DFT results

Calculations on orthorhombic HfSi2 (space group Cmcm) (0.2 at.% Hf-rich) with PBEsol + transition-state theory with r²SCAN vibrations (remark: the same calculation in r2SCAN missed its lab check on diffusion in compounds; a lower path may exist) yield a local Arrhenius slope −kB ∂ln D/∂(1/T) at 300 °C for net-transport, non-tracer D of Hf along c of 1.88 eV, a log10 D_Hf (cm²/s) at 100 °C, ∥ c, net transport, not tracer of -31.2, a log10 D_Hf (cm²/s) at 300 °C, ∥ c, net transport, not tracer of -22.3 and a log10 D_Hf (cm²/s) at 400 °C, ∥ c, net transport, not tracer of -19.9.